Calculated properties

crystal; symmetry; functional; bulk/shear modulus ratio; longitudinal elastic wave velocity (v_l) [km s⁻¹]; transverse speed of sound [km s⁻¹]; average sound velocity [km s⁻¹]; T_Debye [K]; theoretical minimum κ_L [W/(m·K)]
BaZn₂(BO₃)₂; P1̄, No. 2; r2SCAN meta-GGA; 3.12; 5.11; 2.42; 2.72; 341; 0.98